Calculated properties

Q: What does optB86b-vdW on r2SCAN geometries give for Ni on the N site in Ti2N (No. 136) (remark: not checked against measurements)?
A: The E_sol(Ni) vs. bulk Ni and N2 is 6.26 eV.

Task: estimate the RPBE on rescaled r2SCAN geometries result for interstitial B in RuAl (Pm-3m) (most stable site, B next to 2 Al and 4 Ru, B taken from α-rhombohedral B) (remark: not checked against measurements).
Answer: solution energy without ZPE correction 0.83 eV

Task: estimate the r2SCAN on r2SCAN+rVV10 geometries result for one HF molecule in amorphous SiO2 (at one cell's lowest site, centred 2.57 Å from the nearest atom of the undisturbed glass, closest contact H to O 1.66 Å) (remark: not checked against measurements; a learned potential made the glass).
Answer: insertion energy (from the gas phase, negative when bound) -0.38 eV

Q: What does optB86b-vdW on r2SCAN geometries give for Mg on the Si site in TiSi2 (No. 70) (remark: not checked against measurements)?
A: The solution energy of Mg relative to bulk Mg and bulk Si is 1.56 eV.